First-principles data

compound, case, theory, remark, ε(-1/-2) − E_VBM (orthorhombic HfO2) [eV]
O interstitial near the o-HfO2(100)/a-SiO2 interface, "0.1 Å into the orthorhombic HfO2 from interface 1, bonded to 4 Hf at charge +1, bonded to 3 Hf at charge -2", HISS, one site in one model; a metastable level in HSE06; its depth differs with its charge; the same calculation in HSE06 missed its lab check, 2.39